DFT results

## hydroxylated monoclinic ZrO2(-111), with 4.5 bridging OH per nm², surface Zr atom (bonded to 6 O, and to Cl of the adsorbate; 1.5 Å below the adsorbate-free surface's top heavy atom) beside intact adsorbed SiH2Cl2, coverage 0.75 per nm²
r2SCAN on r2SCAN+rVV10 geometries results
remark: at best metastable, as a reacted form is lower; a bond of the surface opens
Bader charge of Zr (ground state): 2.64 e
Bader charge of Zr (with the core hole, counting its charge): 2.69 e